AM05 gives TiGeO4 (I-4m2) a mean atomic volume of 11 Å³ per atom.
PBEsol predicts that MnHg2PN4 (Fmm2) has an incompressibility of 159 GPa.
PBEsol gives Mn3Si2Te6 (manganese silicon telluride) (P-31c) (external pressure of 4.5 GPa) (remark: not the ground state) a mean atomic volume of 22 Å³ per atom.
vdW-DF-cx gives Co5Ir2Ag3 (P3m1) (remark: doubtful: it includes the strain energy of another functional's geometry) a formation energy from the elements of 0.2 eV/atom.